| compound | case | theory | average bond length between Mg in the second atomic layer and its host neighbors [Å] | mean length of the Mg atom's bonds to the host in the fourth atomic layer [Å] | d_avg of the Mg–host bonds with Mg in atomic layer 6 [Å] | mean length of the Mg atom's bonds to the host (in the eighth atomic layer) [Å] | mean length of the Mg atom's bonds to the host (in the tenth atomic layer) [Å] |
|---|---|---|---|---|---|---|---|
| H-covered GaP(001)-2×2 | neutral Mg atom on Ga's site, one hydrogen atom per dimer, 1.18 nm² surface cell | r2SCAN+rVV10 | 2.55 | 2.51 | 2.47 | 2.47 | 2.46 |